Computed values

CrNbF6 (I4/mmm)
functional: r2SCAN+U shifted to the HSE06 gap
refractive index at 589 nm (across c): 1.51
refractive index at 589 nm (along c): 1.55

WMo3Se2S6 (P3m1)
functional: r2SCAN+rVV10 shifted to the HSE06 gap
refractive index at 589 nm (across c): 4.96
refractive index at 589 nm (along c): 3.22

KCu2AsBr6 (R-3)
functional: r2SCAN+rVV10 shifted to the HSE06 gap
refractive index at 589 nm (across c): 2.49
refractive index at 589 nm (along c): 2.13

K2Ca2Si2O7 (P-31m)
functional: r2SCAN shifted to the HSE06 gap
refractive index at 589 nm (across c): 1.67
refractive index at 589 nm (along c): 1.66

KAuPuS3 (Cmcm)
functional: r2SCAN+rVV10 shifted to the HSE06 gap
refractive index at 589 nm (along a): 3.43
refractive index at 589 nm (along b): 2.55
refractive index at 589 nm (along c): 3.13

Dy5Mo2O12 (C2)
functional: r2SCAN+U shifted to the HSE06 gap
refractive index at 589 nm (along c): 2.14
refractive index at 589 nm (nearly perpendicular to the bc plane): 2.35
refractive index at 589 nm (nearly perpendicular to the ac plane): 2.86

Zr2ON2 (P1)
functional: r2SCAN shifted to the HSE06 gap
refractive index at 589 nm (at 37° from c): 2.68
refractive index at 589 nm (at 45° from a): 2.68
refractive index at 589 nm (at 37° from b): 2.70

C17H17BrClNO3 (P-1)
functional: r2SCAN+rVV10 shifted to the HSE06 gap
refractive index at 589 nm (at 20° from a): 1.77
refractive index at 589 nm (at 30° from c): 1.78
refractive index at 589 nm (at 50° from b): 1.83